## AgPt3Sr12 (space group R-3)
MACE-MPA-0 (machine-learned potential) results
shear modulus (Hill average): 10.01 GPa
Young's modulus (Hill average): 25.25 GPa
highest zone-centre vibration of the computed cell: 136.2 cm⁻¹
energy of mixing from Sr3Pt and Sr3Ag in the R-3c structure: -3.968 meV/atom
Poisson's ratio (Hill average): 0.261
longitudinal speed of sound in a polycrystal: 2.741 km/s

## CaCo4Ge4La (space group P4/mmm)
PET-OMat-S (machine-learned potential) results
energy of formation: -0.53 eV per atom

## Ti5Ge3 (space group P63/mcm), Rh substituting for Ti (15-fold site), 1 in 20
OFR2 results
density of states within about 0.4 eV of the Fermi level: 0.765 states/eV per atom

## CaGeO3 perovskite (space group Pnma), point defect K_Ca, 12.5% K
r2SCAN results
lattice constant a: 5.286 Å
lattice constant b: 7.476 Å
lattice constant c: 5.287 Å
mean distance from the doped site to its 8 nearest neighbours: 2.626 Å
change in volume per atom: 0.874 %

## CrGaPd14 (space group P4/mmm), point defect B_i^×, 32-atom cell
r2SCAN results
largest shift of a host atom: 0.090 Å

## AsPSi2TaV (space group P4mm)
PBEsol+DMFT results
largest lasting moment of a d shell in the paramagnet: 0.094 μB
largest instantaneous moment of a d shell: 1.790 μB
mass enhancement of the quasiparticles: 1.093

## Cd2SSe (space group P3m1), (11-20) surface, 8.4 Å film
r2SCAN results
surface energy: 0.35 J/m²

## Y3Zn2Al3 (space group Cmcm), (110) surface, 8.1 Å film
r2SCAN results
surface energy: 1.44 J/m²

## Ca2AuGa (space group Amm2), (010) surface, 8.2 Å film
LDA results
work function: 3.21 eV

## NbS3Se3Sn2 (space group P3m1), point defect Cl_Se (site 1 of 3), 1 in 12
vdW-DF2 results
remark: doubtful: the average over energy may be far from the value at the Fermi level itself, and can even change the other way
density of states within about 0.4 eV of the Fermi level: 0.281 states/eV per atom

## Ag8Cu(0001) surface (space group R-3), 13.8 Å film
LDA results
work function: 4.88 eV

## KTe2Zr (space group R3m)
PBEsol results
density of states within about 0.2 eV of the Fermi level: 0.528 states/eV per atom
mean Fermi velocity: 4.186 10⁵ m/s

## Hf2S4Se2Sn (space group P3m1), point defect V_S^× (site 3 of 4), 36-atom cell
DSH+SOC results
calculated widest gap near the Fermi level: 1.218 eV
calculated gap between filled and empty levels: 1.218 eV

## Ba4Ca2Sr (space group R-3m), point defect Ta_Ca, 25% Ta
r2SCAN results
lattice constant a: 6.521 Å
lattice constant c: 28.41 Å
mean distance from the doped site to its 8 nearest neighbours: 3.794 Å
change in volume per atom: -11.02 %

## half-Heusler HfPbPt (space group F-43m)
PET-MAD-S 1.6 (machine-learned potential) results
energy of formation: -0.76 eV per atom

## CuFeCl3Br (space group P1), neutral Fe-on-Cu antisite, 24-atom cell
HSEsol results
remark: doubtful
calculated widest gap near the Fermi level: 0.808 eV